Relaxed structures from a DFT study of B at the coincidence interface of Ru(0001) with β-Si3N4(0001)

They can include metastable forms and reference structures, such as a clean host or a free molecule. Learned potentials proposed many of the starting structures, and made any amorphous part.

A slab (N96Ru150Si72), relaxed in r2SCAN with the first 67 atoms held:
318
Lattice="13.5215 0 0 -6.7608 11.71 0 0 0 35.77" pbc="T T F"
N 11.282 1.07 15.294
N 2.063 1.39 15.295
N 6.953 1.432 15.294
N 4.525 4.998 15.295
N 0.169 5.326 15.295
N 8.827 5.316 15.28
N -2.257 8.893 15.28
N 2.044 9.211 15.294
N 6.948 9.215 15.28
Si 5.221 1.648 15.429
Si -1.186 2.462 15.429
Si 9.543 3.704 15.356
Si -1.563 5.524 15.421
Si 5.563 6.399 15.421
Si 2.723 7.604 15.429
Si 5.194 9.401 15.356
Si -1.219 10.318 15.356
Si -4.003 11.5 15.421
N 4.496 0.027 15.486
N -2.228 3.9 15.486
N 4.488 7.787 15.486
N 9.013 0.001 16.692
Si 10.805 0.17 16.692
Si 7.971 1.469 16.692
N 8.974 2.833 16.679
N 2.252 3.904 16.69
Si 8.375 6.158 16.708
N -4.508 7.808 16.66
Si -2.761 8.08 16.708
Si 7.904 9.185 16.708
Si 1.502 10.075 16.692
N -0.181 10.261 16.679
N 4.724 10.329 16.679
Si 1.597 2.174 16.758
N -0.166 2.264 16.848
N 4.882 2.631 16.848
Si 4.079 4.202 16.758
Si 1.082 5.337 16.758
N 2.041 6.818 16.848
N -2.109 6.414 16.856
N 6.606 6.427 16.856
N -4.501 10.583 16.856
Ru -3.128 5.488 18.645
Ru 6.313 7.772 18.645
Ru -3.189 10.163 18.645
Ru 2.24 0.791 18.666
Ru -0.457 0.888 18.69
Ru 6.22 3.066 18.69
Ru 9.002 3.11 18.708
Ru 4.955 5.45 18.666
Ru 7.588 5.405 18.734
Ru -0.438 5.472 18.666
Ru -1.716 7.775 18.734
Ru 0.995 7.76 18.69
Ru -0.434 10.147 18.708
Ru -5.877 10.243 18.734
Ru 4.95 10.166 18.708
Ru 4.944 0.763 18.763
Ru 3.578 3.05 18.85
Ru -1.814 3.144 18.763
Ru 0.849 3.183 18.85
Ru 2.329 5.48 18.85
Ru -4.508 7.808 18.815
Ru 3.627 7.806 18.763
Ru 7.614 0.785 18.866
Ru 10.392 0.82 18.866
Ru 2.272 10.108 18.866
Si 5.444 2.37 6.509
N -2.251 3.917 6.492
N 4.522 7.827 6.492
N -2.399 10.592 6.52
N 11.253 1.098 6.695
N 4.43 5.061 6.739
N 0.201 5.276 6.702
N 8.804 5.309 6.7
N -2.361 9.127 6.691
N 2.111 9.221 6.724
N 6.972 9.205 6.71
N 2.366 1.266 6.812
N 6.621 1.016 6.937
Si 12.113 2.435 6.926
Si 9.572 3.92 6.916
Si -1.385 5.401 6.912
Si 2.832 7.809 6.949
Si 5.388 9.276 6.931
Si 5.34 6.36 6.951
Si -3.864 11.455 6.981
Si -0.933 11.243 7.133
Si 10.792 0.203 8.043
Si 1.653 2.224 8.038
Si 1.205 5.294 8.05
Si -2.803 8.165 8.014
Si 7.951 1.307 8.13
N -0.168 2.461 8.107
N 4.872 2.659 8.148
N 8.963 2.804 8.084
N 2.259 3.878 8.071
Si 3.984 4.183 8.11
Si 8.312 6.188 8.051
N -2.054 6.453 8.086
N 8.993 7.788 8.087
Si 7.933 9.177 8.094
Si 1.623 10.044 8.097
N 4.711 10.266 8.147
N 2.283 11.683 8.063
N 6.535 6.416 8.165
N 2.29 6.729 8.162
N -0.118 10.284 8.234
N -4.543 10.574 8.258
N 4.541 0.018 9.417
Si 5.268 1.678 9.543
N 11.261 3.907 9.468
N 4.505 7.813 9.545
N 11.301 1.017 9.561
N 2.024 1.424 9.592
N 7.016 1.455 9.6
Si -1.187 2.454 9.583
Si 9.473 3.712 9.577
N 4.491 4.981 9.618
N 8.74 5.311 9.561
N 0.232 5.371 9.564
Si -1.528 5.569 9.564
Si 5.547 6.378 9.634
Si 2.742 7.608 9.633
N -2.244 8.843 9.581
N 2.03 9.214 9.607
N 6.974 9.239 9.599
Si 5.234 9.431 9.617
Si -1.197 10.23 9.603
Si -4.026 11.525 9.62
Si 10.777 0.192 11.002
Si 7.985 1.424 11.03
Si 1.544 2.294 11.011
N -0.223 2.473 11.029
N 4.75 2.48 11.018
N 9.022 2.859 11.015
N 2.251 3.906 11.019
Si 4.007 4.096 11.023
Si 1.206 5.328 11.008
Si 8.299 6.191 10.997
N -2.027 6.379 11.021
N 9.013 7.804 11.004
Si -2.759 7.994 10.996
Si 7.977 9.231 11.01
Si 1.541 10.091 11.02
N -0.225 10.266 11.039
N 4.735 10.287 11.033
N 2.259 11.708 11.012
N 6.539 6.371 11.054
N 2.243 6.762 11.058
N -4.5 10.673 11.058
N 11.292 1.035 12.446
N 8.774 5.324 12.439
N -2.238 8.833 12.443
N 6.987 9.262 12.449
N 4.505 0.005 12.465
N 2.009 1.424 12.459
N 6.987 1.46 12.455
Si 5.224 1.624 12.478
Si -1.207 2.478 12.487
Si 9.518 3.72 12.459
N -2.248 3.908 12.47
N 4.527 4.932 12.468
N 0.22 5.356 12.454
Si -1.536 5.523 12.479
Si 5.548 6.374 12.501
Si 2.746 7.616 12.505
N 4.507 7.803 12.492
N 2.009 9.223 12.461
Si 5.225 9.421 12.47
Si -1.218 10.279 12.468
Si -4.013 11.529 12.499
N 9.014 0.003 13.912
Si 10.778 0.184 13.881
Si 7.977 1.44 13.888
Si 1.536 2.288 13.896
N -0.221 2.466 13.936
N 4.736 2.479 13.933
N 9.024 2.869 13.888
N 2.251 3.905 13.921
Si 4.011 4.09 13.899
Si 1.207 5.332 13.893
Si 8.298 6.195 13.873
N -2.031 6.376 13.93
N 6.54 6.375 13.941
N 2.24 6.763 13.945
N -4.507 7.807 13.895
Si -2.752 7.99 13.874
Si 7.979 9.236 13.878
Si 1.527 10.095 13.888
N -0.235 10.286 13.895
N 4.732 10.274 13.894
N -4.506 10.668 13.941
Ru 0.914 1.538 20.808
Ru 3.59 1.502 20.829
Ru 6.286 1.565 20.815
Ru 11.733 1.576 20.816
Ru -0.495 3.942 20.829
Ru 4.968 3.925 20.808
Ru 7.649 3.887 20.795
Ru 10.34 3.92 20.768
Ru 0.873 6.242 20.806
Ru 9.008 6.202 20.791
Ru 3.66 6.261 20.828
Ru -3.117 8.603 20.791
Ru -0.434 8.584 20.795
Ru 2.259 8.562 20.817
Ru 4.985 8.6 20.769
Ru 7.627 8.61 20.791
Ru -1.807 10.896 20.767
Ru 6.304 10.945 20.794
Ru 8.991 1.58 20.888
Ru 2.252 3.901 20.854
Ru -1.828 6.235 20.871
Ru 6.312 6.271 20.871
Ru -4.489 10.912 20.87
Ru 0.894 10.898 20.888
Ru 3.634 10.936 20.889
Ru 2.248 0.774 22.945
Ru 0.883 3.118 22.949
Ru 3.617 3.111 22.948
Ru -0.456 5.471 22.944
Ru 2.256 5.482 22.948
Ru 4.964 5.465 22.944
Ru 7.664 5.461 22.939
Ru 10.348 5.46 22.947
Ru -1.802 7.811 22.941
Ru 6.311 7.824 22.947
Ru -3.144 10.14 22.947
Ru 7.656 10.149 22.94
Ru 4.962 0.764 22.965
Ru 7.645 0.776 22.958
Ru 10.369 0.796 22.958
Ru 13.065 0.784 22.954
Ru 6.306 3.118 22.953
Ru 9.012 3.144 22.954
Ru 11.701 3.128 22.964
Ru 0.906 7.809 22.953
Ru 3.616 7.819 22.965
Ru 9.013 7.807 22.959
Ru -0.471 10.138 22.955
Ru 2.265 10.14 22.957
Ru 4.976 10.14 22.955
Ru 0.903 1.561 25.111
Ru 3.601 1.559 25.109
Ru 6.306 1.562 25.115
Ru 9.011 1.56 25.114
Ru 11.722 1.56 25.116
Ru -0.451 3.904 25.109
Ru 2.252 3.901 25.088
Ru 4.954 3.903 25.111
Ru 7.659 3.904 25.107
Ru 10.361 3.905 25.112
Ru -1.807 6.244 25.115
Ru 0.899 6.24 25.111
Ru 3.606 6.24 25.11
Ru 6.31 6.246 25.114
Ru 9.01 6.242 25.103
Ru -3.155 8.584 25.102
Ru -0.453 8.583 25.107
Ru 2.25 8.579 25.114
Ru 4.961 8.587 25.113
Ru 7.661 8.587 25.102
Ru -4.507 10.924 25.116
Ru -1.806 10.922 25.113
Ru 0.901 10.925 25.115
Ru 3.605 10.928 25.116
Ru 6.311 10.928 25.109
Ru -0.449 0.778 27.248
Ru 2.252 0.778 27.237
Ru 4.955 0.776 27.25
Ru 7.661 0.777 27.24
Ru 10.365 0.777 27.241
Ru 0.9 3.12 27.241
Ru 3.604 3.118 27.241
Ru 6.307 3.121 27.248
Ru 9.011 3.121 27.241
Ru -0.453 5.46 27.237
Ru 2.253 5.461 27.24
Ru 4.956 5.461 27.236
Ru 7.662 5.463 27.239
Ru 10.362 5.463 27.242
Ru -1.807 7.804 27.24
Ru 0.898 7.801 27.249
Ru 6.311 7.804 27.242
Ru -3.157 10.142 27.242
Ru -0.452 10.143 27.241
Ru 2.252 10.145 27.242
Ru 4.958 10.146 27.241
Ru 7.661 10.143 27.24
Ru 11.716 3.121 27.251
Ru 3.606 7.803 27.251
Ru 9.013 7.803 27.253
Ru 0.899 1.561 29.289
Ru 3.605 1.556 29.288
Ru 6.309 1.559 29.288
Ru 9.012 1.557 29.288
Ru 11.718 1.556 29.288
Ru -0.453 3.899 29.288
Ru 2.253 3.899 29.281
Ru 4.953 3.897 29.288
Ru 7.662 3.9 29.287
Ru 10.363 3.901 29.288
Ru -1.803 6.241 29.293
Ru 0.903 6.24 29.288
Ru 3.604 6.242 29.288
Ru 6.307 6.241 29.293
Ru 9.012 6.241 29.29
Ru -3.156 8.583 29.29
Ru -0.454 8.584 29.288
Ru 2.25 8.581 29.288
Ru 4.96 8.584 29.288
Ru 7.66 8.583 29.29
Ru -4.509 10.927 29.294
Ru -1.806 10.923 29.288
Ru 0.901 10.926 29.288
Ru 3.603 10.927 29.289
Ru 6.31 10.923 29.287
